Simulation summary

We ran hybrid DFT (HSE06) on a $\mathrm{Mg_{In}}$-$\mathrm{Va_{In}}$ pair in bixbyite In$_{2}$O$_{3}$ (charge 0, spin 1, on the In site with 6 O at a mean 2.18 Å and the In site with 6 O at a mean 2.19 Å, about C1 symmetry, nucleus: In with 5 O at 2.09 to 2.16 Å, 2.97 Å from the atom with the most spin) (remark: the isotropic part lacks core polarization) and found that its A(¹¹⁵In) principal value (smallest in magnitude) is -7.59 MHz, its principal ¹¹⁵In hyperfine coupling constant of intermediate magnitude is -9.61 MHz and its ¹¹⁵In hyperfine A-tensor eigenvalue with the largest absolute value is -9.91 MHz.